Formula  Space group  Case  Theory  Remark  Result
the reaction cyclo[CH(SiI2)CHCHCHCH]* → cyclo[CH(SiI)CHCHCHCH]* + I* on Si/Ti-terminated Ti5Si3(0001)  -  -  optB88-vdW//rev-vdW-DF2  not checked against measurements; the surface itself rearranges; the program warned about an electronic state  reaction energy (each species adsorbed separately) -1.37 eV
Y/Mo co-doped orthorhombic Pbcn HfO₂ with 12.5% Y and 6.25% Mo on the cation sites  -  zero pressure, one Hf₂₆Y₄Mo₂O₆₄ SQS  HSE06 on r2SCAN+rVV10 geometries  not checked against measurements  energy relative to the polar Pca21 phase -4.8 meV per formula unit
hydroxylated monoclinic HfO2(-111), with 2.3 terminal OH, 2.3 bridging OH and 2.3 H2O per nm²  -  O atom (bonded to H and C; accepting an H bond from O, donating an H bond to O) of intact adsorbed hexafluoroacetylacetone (enol), coverage 0.76 per nm²  r2SCAN on r2SCAN+rVV10 geometries  at best metastable, as a reacted form is lower; a bond of the surface opens  Bader charge of O (ground state) -1.20 e; Bader charge of O (with the core hole, counting its charge) -0.72 e; adsorbate's gain of Bader electrons with the core hole (which overstates the charge transfer) 0.24
low-cristobalite SiO₂(101) covered with NH₂ at an areal density of 4.9 nm⁻²  -  surface Si atom (bonded to 3 O, and to O of the adsorbate; 1.6 Å below the adsorbate-free surface's top heavy atom) beside reacted CO (turned into CH2NO (with NH2 from the slab, on Si)), areal coverage of 0.61 per square nanometer  HSE06 ΔSCF on r2SCAN+rVV10 geometries  its lab check passed, but had no case like this; one of several forms of this termination; the surface is metastable, as it has a lower form; other products may be lower  core-level Si 2p3/2 binding energy (from the vacuum level of the adsorbate-free surface, calibrated to one measured line) 107.34 eV; core-level Si 2p3/2 binding-energy shift (relative to the substrate's own line) 0.30 eV
elementary step Hf(NH)F₃* → HfNF₃* + H* at the Hf/N-terminated (100) surface of HfN  -  -  rev-vdW-DF2  this method missed its lab check; the barrier may be too low, as DFT didn't follow the whole path  activation barrier from the adsorbed reactant 1.53 eV
a-Al₂O₃ functionalized with OH at 7.2 groups/nm²  -  C atom (bonded to 3 H and C; one of 4 alike) of intact adsorbed SiH2(NEt2)2, areal coverage of 0.45 per square nanometer  r2SCAN ΔSCF on r2SCAN+rVV10 geometries  its lab check passed, but had no case like this; one small patch, and a learned potential made the glass; the surface is metastable, as it has a lower form  core-level C 1s binding energy (from the vacuum level of the adsorbate-free surface, calibrated to one measured line) 290.15 eV
the reaction CH3C(CH2)CH3* → CH3C(CH2)CH2* + H* on Al/Ru-terminated RuAl(110)  -  -  RPBE//rev-vdW-DF2  -  activation barrier from the adsorbed reactant 0.43 eV; energy of the transition state relative to the gas-phase reactant 0.24 eV
Zn diffusion along the coincidence interface of Ru(0001) with O-terminated α-quartz SiO2(0001)  -  periodic interface cell with 13:4 surface cells, 13.9° between the lattices, SiO₂ strain -0.9% × -0.9%  DFT (PBEsol)  the same calculation in r2SCAN missed its lab check; an idealized interface; metastable, as the host can rebuild around the defect  migration barrier of the Zn interstitial or interstitialcy (along [2-1-10]) 1.10 eV; migration barrier of the Zn interstitial or interstitialcy (along [01-10]) 1.10 eV
MgZnSe2  P-4m2  interstitial B, an ordered alloy  G₀W₀@r2SCAN + r2SCAN+rVV10 relaxation energies  a lower state may be missing; the host's gap may be too narrow; not converged with the cell's size; not checked against measurements  transition level above valence band (+1/0) 2.56 eV; transition level above valence band (0/-1) 2.76 eV
bare rutile GeO2(110)  -  recoil ejection of Ge from the surface, kick along the outward normal to the Ge atom, which has 5 Ge-O bonds to the surface and lies 1.48 Å below the highest atom, 1.07 nm² cell at 0 K, one trajectory after a recoil of 15.68 eV  r2SCAN molecular dynamics  -  magnetic moment within the Ge's atomic spheres (at 8.43 fs) 0.00 μB; magnetic moment within the Ge's atomic spheres (at 17.68 fs) 0.35 μB; magnetic moment within the Ge's atomic spheres (at 25.95 fs) 0.01 μB; magnetic moment within the Ge's atomic spheres (at 36.53 fs) 0.01 μB; magnetic moment within the Ge's atomic spheres (at 48.42 fs) 0.02 μB; magnetic moment within the Ge's atomic spheres (at 60.22 fs) 0.13 μB
amorphous form of Ga₂O₃  -  O atom (bonded to 3 Ga; 3.16 Å from the defect) at an O vacancy holding one H (charge +1; as H on metal; the missing O was bonded to 3 Ga; nearest metals Ga at 1.9 Å, Ga at 2.2 Å, Ga at 2.2 Å, Ga at 3.2 Å and Ga at 3.4 Å)  DFT (r2SCAN)  not checked against measurements; a learned potential made the glass; without the cell's charged background, about 0.2 eV higher per unit of positive charge; with the core hole its sign may differ  initial-state O 1s binding-energy shift (relative to its element's mean in the defect-free film) -0.16 eV; initial-state O 1s binding-energy shift (relative to the same atom without the defect) 0.12 eV
process e⁻ + Fe(CO)₃(OH₂) → Fe(CO)₃⁻ + H₂O (DEA, gas phase)  -  -  CCSD(T)//ωB97X-D3(BJ)  not checked against measurements; some of this molecule's thresholds have a large triples correction; spin-contaminated; a ground state's spin is unsure  thermochemical threshold energy at 0 K -0.85 eV
interfacial Cr in the Ru(0001)/N-TiN(111) coincidence interface (N-terminated TiN)  -  area per solute 1.01 nm², supercell with 16:13 surface cells, rotation angle 13.9°, in-plane strains in TiN of 0.3% and 0.3%  RPBE  the same calculation in r2SCAN missed its lab check; an idealized interface, with no sites tried inside the TiN  Rice-Wang change in the work of separation per solute atom (negative if embrittling) (solute on the Ru fracture surface) 0.41 eV
the aqueous cleavage of the Si-N bond of Si(NHSiH3)(NH2)2-NH2 (a cluster model of silicon nitride) by two HF  -  3 further explicit waters, etchant at 1 mol/L, its parts already together, associative path  ωB97M-V/C-PCM//B3LYP-D4  this method missed its lab check; the change with temperature is unreliable; ωB97M-V's Si-N barriers are far below those from measured etch rates  log10 of the Eyring rate per bond in s⁻¹ (80 °C, 1 mol/L of preassociated etchant) 5.6
bare GaAs(111)B-(2×2)  -  neutral Se atom on As's site, 1.66 nm² slab cell  r2SCAN+rVV10  this method missed its lab check  segregation energy from the fifth atomic layer to the top atomic layer (a threefold site) (negative if favourable) -0.55 eV
w-aluminium nitride  -  Al antisite on the N site, μ_tot(q = +4) = 0 μB, μ_tot(q = +3) = 1 μB  HISS  the same atoms are lower as another defect; one charge is never the lowest (negative U); an unsure charge correction  mass-weighted displacement ΔQ between the charge states (+4/+3) 5.11 amu^½ Å; largest displacement of an atom between the charge states (+4/+3) 0.75 Å
GaAl3P4  P-43m  Mn on Al's site, an ordered alloy, with the pure elements as reservoirs  hybrid DFT (HSE06)  a hybrid suits this metal reservoir poorly; not checked against measurements  formation energy with Fermi level in mid gap 0.67 eV; most stable charge with Fermi level in mid gap -1 e; formation energy with Fermi level at valence band top (charge +1) 1.12 eV; formation energy with Fermi level at valence band top (charge 0) 1.30 eV; formation energy with Fermi level at valence band top (charge -1) 1.82 eV
Cu₃Sn  No. 59  D0a, b < c < a, uniaxial tension along [001], other stresses relaxed  RPBE  the same calculation in r2SCAN missed its lab check  ideal tensile strength (first peak of the true stress) 4.78 GPa
added Ru atom in a-As₂Se₃  -  0 charge state, average over supercells  DFT (r2SCAN)  a learned potential made the glass; the guest binds to a flaw of the glass in some cells  Bader charge of Ru (at the start of migration) 0.33 e; net spin moment (at the start of migration) 1 μB; distance from Ru to its nearest atom (at the start of migration) 2.38 Å; strain energy of the glass (at the start of migration) 2.69 eV
zirconium(IV) silicate  No. 141  Fe diffusing interstitially, path: the lowest for long-range travel along one line, charge +3  DFT (r2SCAN)  the supercell may bias an open shell's anisotropy; not checked against measurements  slope of the migration barrier with tensile biaxial strain in the (001) plane -47 meV/%; slope of the migration barrier with tensile strain under uniaxial stress along [100] -22 meV/%
BiSbTe₃  No. 10  Ga incorporated on the Bi sublattice, ordered alloy, elemental reference states for all atomic chemical potentials  hybrid DFT (HSE06)  an unsure finite-size correction; not checked against measurements  formation energy with Fermi level in mid gap 0.14 eV; most stable charge with Fermi level in mid gap 0.00 e; formation energy with Fermi level at valence band top (charge 0) 0.14 eV
amorphous InGaZnO4  -  O atom (bonded to 4 Zn; 2.74 Å from the defect) at an O vacancy holding one H (charge -1; as H on metal; the missing O was bonded to 3 In and 1 Zn; nearest metals In at 2.1 Å, In at 2.1 Å, In at 2.4 Å, Zn at 2.4 Å and Zn at 3.0 Å)  DFT (r2SCAN)  not checked against measurements; a learned potential made the glass; it may ionize in a larger cell; metals trap two of the electrons, and in HSE06 such forms are almost never as stable as charge +1; without the cell's charged background, about 0.2 eV higher per unit of positive charge; with the core hole its sign may differ  initial-state O 1s binding-energy shift (relative to its element's mean in the defect-free film) 0.07 eV; initial-state O 1s binding-energy shift (relative to the same atom without the defect) 0.07 eV
a-HfO₂/a-InGa₃Zn₂O₈ stack  -  O atom (bonded to 3 Hf at 2.02 to 2.29 Å; 2.1 Å from the defect's centre; 5.6 Å into the amorphous HfO2 from the other interface) at an O vacancy (charge +2; 5.8 Å into the amorphous HfO2 from the interface) in a stack  HSE06 ΔSCF  atoms' shifts narrowly missed their lab check; one small model of the interface  core-level O 1s binding-energy shift (relative to the same atom without the defect) 0.60 eV
B3 aluminium arsenide  -  complex of C incorporated on the As sublattice and an As vacancy, charge +2, Cs symmetry, local vibrational mode: the 6th highest of 8, in a phonon gap  DFT (r2SCAN)  its lab check passed, but had no case like this; the structure may be metastable in r2SCAN  isotope shift of the harmonic wavenumber (¹³C in place of ¹²C at the defect's C) -1.2 cm-1
rutile tin(IV) oxide  -  Cr incorporated on the Sn sublattice, charge +2, spin 1, about C2v symmetry, nucleus: Sn with 6 O at 2.02 to 2.21 Å, 4.08 Å from the atom with the most spin, mean of 2 alike  hybrid DFT (HSE06)  the isotropic part lacks core polarization  principal ¹¹⁹Sn hyperfine value (smallest in size) 54.1 MHz; principal ¹¹⁹Sn hyperfine value (middle in size) 56.9 MHz; principal ¹¹⁹Sn hyperfine value (largest in size) 64.3 MHz
reaction Rh(C2H4)2(acac)(g) + 3/14 CH3OH(g) → Rh(s) + 5/7 Hacac(g) + 17/7 C2H4(g) + 3/14 HCHO(g) + 4/7 CO(g)  -  Hacac: acetylacetone (enol), acac: acetylacetonate  ωB97M-V with measured sublimation enthalpies  this method missed its lab check  reaction enthalpy at 298 K 0.31 eV
reaction Ru(cod)(CO)3* → Ru(CO)3* + cod* on Ru(0001)  -  cod: 1,5-cyclooctadiene  harmonic transition-state theory on optB88-vdW//rev-vdW-DF2  the same calculation in rev-vdW-DF2 missed its lab check on barriers; a ligand is bound by another atom than usual  log10 of the backward rate constant in s⁻¹ (300 °C, per site at unit coverages) -7.0
amorphous InZnO_x (In/Zn = 1/3)  -  Zn atom (neighbours O at 1.92, 1.94 and 2.01 Å; H at 1.70 Å; nearest metal Zn at 2.70 Å; 1.7 Å from the defect) at an O vacancy holding one H (charge +1; as H on metal; the missing O was bonded to 2 In and 2 Zn; nearest metals Zn at 1.9 Å, Zn at 2.2 Å, In at 2.4 Å, In at 2.4 Å and Zn at 3.1 Å)  LAK on r2SCAN geometries  such values missed their lab check; a learned potential made the glass  quadrupole coupling C_Q of ⁶⁷Zn -11.3 MHz; field-gradient asymmetry η 0.52
CH3CH(CH3)CH3 adsorbed on Al-terminated D023-ZrAl3(110)  -  -  r2SCAN+rVV10//rev-vdW-DF2  the same calculation in rev-vdW-DF2 missed its lab check on binding energies  harmonic free energy of adsorption at 10 Pa (200 °C) 0.74 eV; harmonic free energy of adsorption at 10 Pa (300 °C) 0.95 eV; harmonic free energy of adsorption at 10 Pa (400 °C) 1.16 eV
wurtzite gallium mononitride  No. 186  complex of Cd incorporated on the Ga sublattice and Mn incorporated on the Ga sublattice, charge -1, spin 2, about Cs symmetry, nucleus: Ga with 4 N at 1.94 to 1.95 Å, 3.2 Å from the atom with the most spin, mean of 2 alike  PBEsol on HSE06 geometries  the isotropic part lacks core polarization  isotropic ⁶⁹Ga hyperfine coupling a 17.7 MHz; axial ⁶⁹Ga hyperfine coupling b (A∥ = a + 2b) 0.87 MHz
the aqueous cleavage of the Zr-O bond of Zr(OH)3-OZr(OH)3 (a cluster model of ZrO2) by NH2OH (by its O)  -  3 further explicit waters, etchant at 1 mol/L, a path on which the metal first binds the new group  ωB97M-V/SMD//B3LYP-D4  this method missed its lab check; includes the metal's uptake of water; the metal may hold too few waters; forms with a further bridge, which can be much lower, were left out  electronic energy of the reactant complex relative to the separated reactants -129.9 kJ/mol; electronic energy of the first transition state relative to the separated reactants (Zr-O forms and H transfer) -130.3 kJ/mol; electronic energy of the intermediate relative to the separated reactants (with the bond whole and a new group other than water on the metal) -169.5 kJ/mol; electronic energy of the second transition state relative to the separated reactants (Zr-O breaks) -115.2 kJ/mol; electronic energy of the product complex relative to the separated reactants -138.7 kJ/mol
Mo(cyclo[CCHCHCHCHCH]) adsorbed on Mo(321) precovered with 7.2 C per nm²  -  1.11 nm² cell  r2SCAN+rVV10//rev-vdW-DF2  the same calculation in rev-vdW-DF2 missed its lab check on clean surfaces; the surface itself rearranges; the layer rearranges into a higher form than its reference, and a lower one may exist; an adsorbate's ring lies on the surface, and has nearly left its metal  change in adsorption energy from the clean surface (positive if weaker) -0.45 eV